Simulation summary

Compound	Case	Functional	Remark	Result
silanol-terminated SiO2 (α-cristobalite, (101) face) with 4.9 single ≡Si–OH sites per nm²	N atom (in C7H13N2Zr; bonded to 2 C and Zr) of the adsorbed product of the step O-Zr(C5H5)(NMe2)2* + NH3 → O-Zr(C5H5)(NH2)(NMe2)* + HNMe2 (earlier: ZrCp(NMe2)3 binds at O-H and loses NMe2 as HNMe2), adsorbed at an areal density of 0.61/nm²	PBEsol ΔSCF on r2SCAN+rVV10 geometries	its lab check passed, but had no case like this; the product may have lower forms	core-level N 1s binding energy (from the vacuum level of the adsorbate-free surface, calibrated to one measured line) 403.64 eV
β-Si3N4(0001) slab terminated by 6.0 NH2 and 6.0 NH per square nanometer of surface	N atom (in C4H14N3Ti; bonded to 2 C and Ti; accepting an H bond from N; one of 2 alike) of the adsorbed product of the step N-Ti(NMe2)3* + NH3 → N-Ti(NH2)(NMe2)2* + HNMe2 (earlier: Ti(NMe2)4 binds at N-H and loses NMe2 as HNMe2), adsorbed at an areal density of 0.67/nm²	HSE06 ΔSCF on r2SCAN+rVV10 geometries	its lab check passed, but had no case like this; the product may have lower forms	core-level N 1s binding energy (from the vacuum level of the adsorbate-free surface, calibrated to one measured line) 402.07 eV; core-level N 1s binding-energy shift (relative to the substrate's own line) 1.63 eV